First-principles data

(Mg, Mo) co-doped monoclinic ZrO2 (P21/c) with 6.25% Mg and 6.25% Mo on the cation sites, zero stress, one Zr28Mg2Mo2O64 special quasirandom structure (SQS) by r²SCAN+rVV10 => effective coordination number of Mg 5.6, mean bond length of Mg 2.113 Å, effective coordination number of Zr 6.6, mean bond length of Zr 2.136 Å, effective coordination number of Mo 6.1, mean bond length of Mo 1.960 Å
gallium zinc oxide (amorphous, 1 Ga per 1 Zn), O atom (bonded to 3 Ga; 2.76 Å from the defect) at an O vacancy (charge 0; the missing O was bonded to 1 Ga and 2 Zn; nearest metals Ga at 1.4 Å, Zn at 1.5 Å, Zn at 1.8 Å, Ga at 3.3 Å and Ga at 3.4 Å) by r2SCAN (remark: such values missed their lab check; a learned potential made the glass) => quadrupole coupling C_Q of ¹⁷O 5.01 MHz, field-gradient asymmetry η 0.16
clean ZrN(100) surface, ordered monolayer of the carboxylic acid C13H26O2 (R-COOH → RCOO* + ½ H2, R = dodecyl), 3.82 molecules per square nanometre, with 2 in the computational cell by optB88-vdW on rev-vdW-DF2 geometries (remark: this kind of calculation missed its lab check; such changes were mostly too negative; noisy by about 0.05 eV) => change in work function on coating 0.20 eV
monoclinic (P21/c) HfO2 with Ca on 3.12% of the cation sites and Mo on 3.12% of the cation sites, stress-free, one quasi-random Hf30CaMoO64 cell by LDA (remark: not checked against measurements) => shortest edge of the pseudocubic cell 5.052 Å, middle edge of the pseudocubic cell 5.145 Å, longest edge of the pseudocubic cell 5.209 Å